First-principles data

Q: What does HISS give for O on N's site with added H near the interface of Al2SiO5 on GaN(0001) (d = 4.1 Å into GaN, interface 1: Ga-polar GaN(0001)/Al2SiO5) (remark: one site in one model; its depth differs with its charge; the same calculation in HSE06 missed its lab check)?
A: The Et − Ev (+2/0), GaN is 2.91 eV.

Q: What does TASK give for an O vacancy near the interface of SiO2 on the polar faces of GaN (depth 2.5 Å in a-SiO2 from interface 1 with the Ga face (0001) of GaN) (remark: one site in one model; the defect moves or rebonds away from this site; the same calculation in HSE06 missed its lab check)?
A: The Et − Ev (+2/0), GaN is 1.27 eV.